[DFT-r2SCAN] C15 Ir2Tm(100), terminated by half a plane of Ir over Tm: tensile surface stress averaged over directions = 2.4 N/m
[DFT-r2SCAN] iron ditelluride(110) (space group Pa-3), terminated by half a plane of Te over FeTe and Te: tensile surface stress averaged over directions = 0.3 N/m
[r2SCAN+rVV10] AgSbO7Se2(110) (space group Cmcm), terminated by O over half a plane of Ag, Se and 3 O: tensile surface stress averaged over directions = -0.1 N/m
[DFT-r2SCAN] Ca5Pt4Au (space group P4/mmm), (001) surface, ending in half a plane of Au over Ca: tensile surface stress averaged over directions = 0.1 N/m
[DFT-r2SCAN] La2CuSbS6 (space group P21/c), (11-1) surface, ending in half a plane of S over La: tensile surface stress averaged over directions = 0.1 N/m
[DFT-r2SCAN] AlGaS3(010) (space group Cc), terminated by GaS (out of AlGaS3) over AlS2 (out of AlGaS3) and AlGaS3: tensile surface stress averaged over directions = -0.5 N/m
[r2SCAN+rVV10] AgLaSb2(100) (space group P4/nmm), terminated by AgLaSb2 over AgLaSb2: tensile surface stress averaged over directions = 0.3 N/m
[DFT-r2SCAN] VHfGe(103) (space group I4/mmm), terminated by half a plane of V over Ge: tensile surface stress averaged over directions = 2.0 N/m
[DFT-r2SCAN] FeCuSr2O3S(001) (space group P4/nmm), terminated by O over Sr: tensile surface stress averaged over directions = 1.4 N/m
[DFT-r2SCAN] InBiO2(10-10) (space group P63/mmc), terminated by BiO2 over 2 In: tensile surface stress averaged over directions = 0.8 N/m
[DFT-r2SCAN] SnHgYb(10-10) (space group P63mc), terminated by HgSn over 2 Yb: tensile surface stress averaged over directions = 1.9 N/m
[DFT-r2SCAN] L12 Pt3Zn (space group Pm-3m), (110) surface, ending in half a plane of PtZn over 2 Pt: tensile surface stress averaged over directions = 2.0 N/m